Computed values

We ran hybrid DFT (HSE06) on a near-interface interstitial H atom in the Al2O3-on-GaN(0001) stack (3.5 Å into the GaN from interface 2, the N face, (000-1), of GaN against Al2O3, bonded to 1 N at charge +1, bonded to 3 Ga at charge -1) (remark: one site in one model; one charge is only metastable; the H stays a proton, with its electrons on the stack's own atoms; its depth differs with its charge; this method missed its lab check) and found that its Et − Ev (+1/0), GaN is 4.18 eV, its trap level (+1/0) below EC of GaN is -0.97 eV, its Fermi level above the amorphous Al2O3 VBM at which charge states +1 and 0 have equal formation energy is 5.65 eV and its (+1/0) charge transition level below the CBM of amorphous Al2O3 is -0.22 eV.

When interstitial H near the interface of pseudomorphic Al0.25Ga0.75N on GaN(0001) (0.1 Å into the Al0.25Ga0.75N from interface 2, the N face, (000-1), of GaN against Al0.25Ga0.75N, bonded to 1 Ga + 1 N at charge +1, bonded to 1 Al + 2 Ga at charge -1) is calculated with hybrid DFT (HSE06) (remark: one site in one model; one charge is only metastable; this method missed its lab check), the Et − Ev (+1/0), GaN is 3.64 eV, the trap level (+1/0) below EC of GaN is -0.43 eV, the Et − Ev (+1/0), Al0.25Ga0.75N is 3.85 eV and the trap level (+1/0) below EC of Al0.25Ga0.75N is -0.14 eV.

When SiO2/GaN(1-100) interface with a nearby nitrogen vacancy (3.4 Å into the GaN from interface 2, at a site bonded to 4 Ga) is calculated with DFT (r2SCAN) (remark: one site in one model; a metastable level in HSE06; the same calculation in HSE06 missed its lab check), the Et − Ev (+3/+2), GaN is 0.03 eV.

We ran TASK on a N3≡Ga• dangling bond near the Al2SiO5/GaN(0001) interface (0.8 Å into the GaN from interface 1, the Ga face, (0001), of GaN against Al2SiO5) (remark: one site in one model; the same calculation in HSE06 failed its lab check on Si and SiC) and found that its Et − Ev (+1/0), GaN is 2.41 eV.

We ran hybrid DFT (HSE06) on a vacant N site near the interface of Si3N4 on both polar faces of GaN (1.4 Å into the amorphous Si3N4 from interface 2, the N face, (000-1), of GaN against Si3N4, at a site bonded to 3 Si) (remark: one site in one model; one charge is only metastable; this method missed its lab check) and found that its Et − Ev (+1/0), GaN is 3.31 eV, its trap level (+1/0) below EC of GaN is -0.10 eV, its Fermi level above the amorphous Si3N4 VBM at which charge states +1 and 0 have equal formation energy is 2.98 eV and its (+1/0) charge transition level below the CBM of amorphous Si3N4 is 1.46 eV.